Computed values

r²SCAN predicts that rhombohedral WTl6O12 (space group R-3, No. 148) has a volume of 13.6 Å³/atom.

LDA predicts that hexagonal ZrLaSi3 (space group P63/mmc, No. 194) has a volume of 20.2 Å³/atom.

GGA-PBEsol gives orthorhombic GaY4N5 (space group Immm, No. 71) a volume of 13.5 Å³/atom.

MS1 predicts that tetragonal Al2NbTi (space group P4/mmm, No. 123) has a volume of 16.4 Å³/atom.

TM predicts that tetragonal GaVHf (space group P4/nmm, No. 129) has a volume of 16.5 Å³/atom.

GGA-PBEsol predicts that rhombohedral NaSbSe2 (space group R-3m, No. 166) has a volume of 25.3 Å³/atom.

GGA-PBEsol gives MgNi (space group P4/mmm) a volume of 13.6 Å³/atom.

optB88-vdW predicts that orthorhombic RuNb3 (space group Immm, No. 71) has a volume of 17.1 Å³/atom.

AM05 gives hexagonal Sn3Au2Sc3 (space group P-62m, No. 189) a volume of 20.7 Å³/atom.

r²SCAN gives cubic CdLa3 (space group Pm-3m, No. 221) a volume of 32.5 Å³/atom.

GGA-PBEsol gives monoclinic ordered CuIn0.5Ga0.5O2 (space group P2/m, No. 10) a volume of 12.3 Å³/atom.

vdW-DF2 gives LaYO3 (space group C2/m) a volume of 16.1 Å³/atom.

GGA-PBEsol predicts that Y2SbTe (space group P4/mmm) has a volume of 28.3 Å³/atom.

GGA-PBEsol predicts that orthorhombic Zn3Ca2SrBa6 (space group Cmm2, No. 35) (remark: doubtful: it relaxed to a cell whose proportions differ from the given one's by over 8%) has a volume of 40.3 Å³/atom.

r²SCAN predicts that cubic RhKCs2Cl6 (space group Fm-3m, No. 225) has a volume of 30.1 Å³/atom.

LDA predicts that rhombohedral AlInCd3S6 (space group R3m, No. 160) has a volume of 22.5 Å³/atom.